First-principles data

LAK with a full core hole on r2SCAN geometries gives an O atom (neighbours Ga at 1.86 Å (which has 4 O), Ga at 1.91 Å (4 O), In at 2.14 Å (5 O)) in amorphous InGaZnO_x (In/Ga/Zn molar ratio 1/2/1) (undefected host, quenched structure no. 4, broadening width 1 eV, energies corrected to reproduce the experimental peak in ZnO) (remark: not checked against measurements; a learned potential made the glass) a peak cross-section of the O K-edge absorption (1st of 4 peaks) of 1.10 Mb, a peak cross-section of the O K-edge absorption (2nd of 4 peaks) of 0.90 Mb, a peak cross-section of the O K-edge absorption (3rd of 4 peaks) of 0.80 Mb and a peak cross-section of the O K-edge absorption (4th of 4 peaks) of 0.41 Mb.

ωB97M-V//r2SCAN+rVV10 predicts that the reaction HfI2* + 2 F* → Hf vacancy + HfF2I2(g) at a top Hf atom (originally bonded to 6 F) on amorphous HfF4 (1.39 nm² cell) (remark: not checked against measurements; one site of one small amorphous model) has a desorption energy of the etch product of 2.99 eV.

ωB97M-V//ωB97X-D3(BJ) gives the gas-phase dissociation HNsBu2⁺ → CH3CH2CHNHCH(CH3)CH2CH3 + CH3⁺ (parent molecule: di-sec-butylamine) (remark: not checked against measurements) a dissociation energy at 0 K of 5.54 eV.

rev-vdW-DF2//r2SCAN+rVV10 predicts that the reaction [C4H9S]* + MoCp2H2 → H* + [C4H9S]MoH(C5H5)2 (MoCp2H2 = bis(cyclopentadienyl)dihydridomolybdenum) at a full inhibitor layer of butanethiol (bound by BuSH → C4H9S* + ½ H2; 5.6 per nm²), less one molecule per cell, on clean TiN (100) facet (supercell area of 1.78 nm²) (remark: not checked against measurements; other bonds change too; the reference layer relaxed to a lower form) has a reaction energy (from the separated reactants to the adsorbed products) of 1.32 eV and a reaction energy (from the separated reactants to the separated products) of 2.03 eV.

HSE06 on r2SCAN geometries gives a Zn atom (bonded to 3 O at 1.92 to 2.08 Å) in amorphous In-Ga-Zn oxide (In:Ga:Zn = 1:1:2) (defect-free, quenched sample 2) (remark: such values missed their lab check; a learned potential made the glass) a quadrupole coupling C_Q of ⁶⁷Zn of 31.5 MHz.

r2SCAN+rVV10 gives one Xe atom in densified SiO2 glass (most stable site in a single supercell, center 2.77 Å from the nearest unperturbed host atom, shortest guest–host distance d(Xe–O) = 3.00 Å, static) (remark: the glass is a bond-switching model) a harmonic wavenumber of the guest with the glass held still (highest mode) of 120 cm-1, a harmonic wavenumber of the guest with the glass held still (2nd highest mode) of 100 cm-1 and a harmonic wavenumber of the guest with the glass held still (3rd highest mode) of 60 cm-1.

r2SCAN+rVV10 predicts that a rearranged form of fluorinated rutile TiO2(110), with terminal F and bridging F, after adsorbing 3.5 HF per nm² (1.15 nm² cell) (remark: a rebuilt layer, which a real surface needn't reach; from a provisional projection; sensitive to the slab's thickness) has a mean ICOHP of the intact back bonds to Ti before the modification (surface O bonded to 1 H of the added atoms) of -6.20 eV and a mean ICOHP of the intact back bonds to Ti after the modification (surface O bonded to 1 H of the added atoms) of -4.07 eV.

r2SCAN+rVV10 predicts that In-Ta co-doped m-ZrO2 (P21/c), 3.12 cat% In and 3.12 cat% Ta (fully relaxed, single Zr30InTaO64 SQS) has a monoclinic angle of 99.1 degrees and a volume per cation site of 34.95 Å³.

harmonic transition-state theory on r2SCAN+rVV10//rev-vdW-DF2 gives the reaction Mo(NH)Br3* → MoNBr3* + H* on Mo/N-terminated β-Mo2N(001) (remark: the same calculation in rev-vdW-DF2 missed its lab check on barriers) a log10 of the backward rate constant in s⁻¹ (300 °C, per site at unit coverages) of 2.6.

ωB97M-V with measured sublimation enthalpies and rev-vdW-DF2's formation energy of the solid gives the reaction CoCp(CO)2(g) + 2 Al(C2H5)3(g) → CoAl(s) + Al(C2H5)2Cp(g) + 2 C2H4(g) + 2 C2H6(g) + 2 CO(g) (remark: this method missed its lab check) a reaction enthalpy at 298 K of -1.34 eV.

HSE06 (partly with r2SCAN force constants) + T-matrix and Boltzmann transport predicts that substitutional As in cubic diamond (carbon) ([defect] = 1×10²⁰ cm⁻³, q = +1, ignoring scattering from mobile carriers) (remark: the same calculation in r2SCAN missed its lab check on dopants that give free carriers; from a small supercell, whose images affect the defect strongly) has a mean phonon-defect scattering rate from the force-constant change alone (4 THz) of 0.050 ns⁻¹, a mean phonon-defect scattering rate from the force-constant change alone (6 THz) of 0.27 ns⁻¹, a mean phonon-defect scattering rate from the force-constant change alone (8 THz) of 0.94 ns⁻¹, a mean phonon-defect scattering rate from the force-constant change alone (12 THz) of 6.3 ns⁻¹, a mean phonon-defect scattering rate from the force-constant change alone (16 THz) of 45 ns⁻¹ and a mean phonon-defect scattering rate from the force-constant change alone (24 THz) of 62 ns⁻¹.

RPBE gives ruthenium monosilicide (Pm-3m, No. 221) (under uniaxial tension along [110], all other stress components relaxed) (remark: not checked against measurements; in r2SCAN an instability sets in before the peak) an engineering tensile strain at the peak stress of 25 %.

r2SCAN + SOC + Boltzmann transport with a constant mean free path gives Zr2SnC MAX phase (P63/mmc) (r2SCAN structure) (remark: the same calculation in r2SCAN missed its lab check) an apparent carrier density from the size of the mean Hall coefficient at 295 K of 3.08 ×10²² cm⁻³ and a Hall mobility at 295 K per nm of mean free path of 1.36 cm²/(V s).

B2GP-PLYP-D3(BJ)//ωB97X-D3(BJ) predicts that the gas-phase dissociation SiCpCl2 → SiCpCl + Cl (remark: not checked against measurements) has a bond dissociation energy at 0 K of 2.53 eV.

r2SCAN + a Boltzmann size-effect model predicts that TiNi2Cu (Pmmn) ((010) top surface, current along [100], single crystal with fully diffuse surfaces, with the a axis shorter than b) (remark: not checked against measurements; its bulk resistivity comes from a calculation that missed its lab check) has a thin-film resistivity at 295 K (5 nm thick) of 23.6 μΩ cm, a thin-film resistivity at 295 K (10 nm thick) of 16.5 μΩ cm and a thin-film resistivity at 295 K (20 nm thick) of 13.1 μΩ cm.

RPBE//rev-vdW-DF2 predicts that decomposition of adsorbed Ir(CH2CHCH2)(CO)2 to adsorbed Ir(CH2CHCH2)(CO) and adsorbed CO on the Ir(111) surface has an activation barrier from the adsorbed reactant of 0.19 eV.

r²SCAN gives Ru replacing Hf at the metal-centered coherent twin boundary (cations on the twin plane), (111), in hafnium mononitride (Fm-3m, No. 225) a Bader charge of Ru (on the site nearest the fault plane) of 0.22 e, a distance from Ru to its nearest atom (on the site nearest the fault plane) of 2.188 Å, a Bader charge of Ru (far from the fault) of -0.09 e, a distance from Ru to its nearest atom (far from the fault) of 2.048 Å and a relaxation volume (far from the fault) of 4.2 Å³.

r2SCAN-D4//ωB97X-D3(BJ) gives dissociative electron attachment to gas-phase Rh(SiH3)(CO)4 forming SiH3⁻ and Rh(CO)4 (remark: not checked against measurements) a thermochemical threshold energy at 0 K of 1.27 eV.

scalar-relativistic ωB97M-V predicts that an isolated system of one neutral arsenic atom and one neutral tungsten atom (lowest potential curve found, separated-atom asymptote set to zero) (remark: not checked against measurements; lacks spin-orbit coupling, which matters here) has an interaction energy (1 Å apart) of 186.7 eV, an interaction energy (1.1 Å apart) of 118.6 eV, an interaction energy (1.2 Å apart) of 76.22 eV, an interaction energy (1.3 Å apart) of 48.66 eV, an interaction energy (1.4 Å apart) of 30.47 eV and an interaction energy (1.5 Å apart) of 18.29 eV.

r2SCAN+rVV10 on rescaled r2SCAN geometries predicts that F_i migration in iridium dioxide (P42/mnm, No. 136) (remark: not checked against measurements) has a migration barrier for diffusion in three dimensions (without zero-point energy) of 2.31 eV and a migration barrier for diffusion in three dimensions (with zero-point energy from r2SCAN) of 2.30 eV.

HSE06 on r2SCAN geometries gives a Ga atom (bonded to 5 O; 2.88 Å from the defect) at interstitial H (charge +1; as a hydroxyl; nearest metals Ga at 2.2 Å, Ga at 2.3 Å, Ga at 2.6 Å, Ga at 2.9 Å and Ga at 2.9 Å) in a-Ga2O3 (remark: such values missed their lab check; a learned potential made the glass; includes a lasting rearrangement of the glass) a quadrupole coupling C_Q of ⁷¹Ga of -18.5 MHz.

HSE06 gives polar o-ZrO2 co-doped on the cation sublattice with Sc (6.25%) and Ta (6.25%) (cell and ions relaxed to zero stress, single Zr28Sc2Ta2O64 SQS cell, single-domain state, 1 along the long axis, 3 along P measured from the fluorite phase) (remark: not checked against measurements) an elastic constant C44 of 89 GPa, an elastic constant C55 of 81 GPa and an elastic constant C66 of 120 GPa.

one-shot HSE06 on r2SCAN+rVV10 orbitals and geometries gives a freestanding HfO2 membrane with (101) faces and 6 cation layers, derived from the tetragonal P42/nmc polymorph (indexed to lattice parameters 3.6, 3.6 and 5.2 Å, clean slab, each 45 Å² surface cell containing 1 O vacancy and 1 Be on outermost-layer Hf sites) (remark: the same calculation in r2SCAN+rVV10 missed its lab check; the doped film is only metastable; the doped film is only metastable with the dopants in the middle) a segregation energy from the film's middle (negative if favorable) of -2.185 eV per Be.

HSE06 on r2SCAN+rVV10 geometries gives V_O at the 180° (010) domain wall in orthorhombic Pca2_1 HfO2 (sign-flipped tetragonal distortion, zero polar-layer shift, Pbca-like at the wall, q = +2, defect at x = 0.25, y = 0.25, z = 0.25 of the nonpolar parent cell, 4-fold O site, areal density 1/(53 Å²) on the wall, wall migration with oxygen passing through the plane of cations) (remark: not checked against measurements) a barrier for the same area of wall without the defect of 0.930 eV.

HISS gives interstitial O in amorphous In-Ga oxide (In:Ga = 2:1) (at a site where it rests at charge 0 as a peroxide ion, with O bonded to Ga at 1.98 Å, In at 2.30 Å, In at 2.32 Å, and O bonded to Ga at 2.13 Å, In at 2.13 Å, Fermi level at the conduction band minimum, against ½O2) (remark: a learned potential made the glass; not checked against measurements, and a related check on crystals missed; a single hole may be bound too weakly; one site in one model) a formation energy (charge -1) of 0.19 eV.

RPBE on rescaled r2SCAN geometries predicts that a freestanding NW (wire axis ∥ [100], D = 0.43 nm) of copper dialuminide (I4/mcm, No. 140) (Al4Cu2 per period, 6 atoms in total) (remark: partly reconstructed from the ideal cut) has a density of states at the Fermi level of 0.324 states/(eV atom).

r2SCAN-D4//ωB97X-D3(BJ) gives the gas-phase reaction e + NbOF3 → NbOF2 + F⁺ + 2e (remark: not checked against measurements) a thermochemical threshold energy at 0 K of 23.83 eV.

ωB97M-V//ωB97X-D3(BJ) predicts that the gas-phase dissociative electron attachment e⁻ + SiMe(OH)2 → Si(OH)2 + CH3⁻ (remark: not checked against measurements) has a thermochemical threshold energy at 0 K of 1.53 eV.

r²SCAN predicts that a Zn atom (bonded to 4 O; 3.65 Å from the defect) at an O vacancy (charge +2; the missing O was bonded to 2 In, 1 Ga and 1 Zn; nearest metals In at 2.0 Å, Zn at 2.3 Å, Ga at 2.3 Å, In at 2.7 Å and In at 3.4 Å) in amorphous InGaZnO_x (In/Ga/Zn molar ratio 4/2/3) (remark: not checked against measurements; a learned potential made the glass; the structure isn't a minimum in HSE06; without the cell's charged background, about 0.2 eV higher per unit of positive charge; with the core hole its sign may differ) has an initial-state Zn 1s binding-energy shift (relative to its element's mean in the defect-free film) of 0.15 eV and an initial-state Zn 1s binding-energy shift (relative to the same atom without the defect) of 0.02 eV.

r2SCAN+rVV10 gives single Co atom on free-standing monolayer 1H-MoSe2 with a V_MoSe6 vacancy complex (one Mo and its six Se neighbours missing) (remark: this method missed its lab check; includes a lasting relaxation of the sheet; the empty opening is metastable) a binding energy (at its deepest site, against the free atom, positive if bound) of 5.43 eV, an energy relative to bulk Co (at its deepest site) of -0.53 eV and an energy relative to an adatom on the pristine sheet (at its deepest site) of -3.43 eV.

GGA-PBEsol gives 3-atom Ti cluster on H-passivated Si(111) with one H per surface Si atom (lowest-energy isomer located, incl. any surface reaction) (remark: the same calculation in r2SCAN+rVV10 missed its lab check; it reacts with the surface, and a lower structure may well be missing) a binding energy per atom against isolated adatoms (positive if bound) of 1.49 eV, an energy per atom relative to the bulk metal of 0.82 eV and a binding energy per atom against free atoms (positive if bound) of 5.00 eV.

LC-ωPBE-D3(BJ)/SMD//B3LYP-D4 predicts that the reaction in water of the NH2O⁻ anion with the silicon nitride model compound Si(NHSiH3)2(OH)-NHSiH3 to break the Si–N bond (extra explicit waters: 3, etchant: 1 M, mechanism: associative) (remark: this method missed its lab check) has a Gibbs energy of the reactant complex relative to the separated reactants (25 °C) of -14.6 kJ/mol, a Gibbs energy of the first transition state relative to the separated reactants (Si-O forms, 25 °C) of 32.9 kJ/mol, a Gibbs energy of the first intermediate relative to the separated reactants (adduct, 25 °C) of 16.4 kJ/mol, a Gibbs energy of the second transition state relative to the separated reactants (H transfer, 25 °C) of 33.0 kJ/mol, a Gibbs energy of the second intermediate relative to the separated reactants (adduct, 25 °C) of 33.7 kJ/mol and a Gibbs energy of the third transition state relative to the separated reactants (Si-N breaks, 25 °C) of 42.3 kJ/mol.